Simulation summary

ordered In0.125Ga0.5Al0.375N [No. 156], neutral vacancy on the Al sublattice (V_Al) (site 1 of 3), 48-atom cell by DFT-PBEsol (remark: doubtful: the moment doesn't fit the electron count, so bands are partly filled on this k-mesh) => net spin magnetic moment per cell 2.761 μ_B, largest atomic spin magnetic moment 0.432 μ_B
Ti8Al7Ge [No. 69], middle pair by SOGGA => mean density of states in a window of roughly ±0.4 eV centred on E_F 0.848 states/eV per atom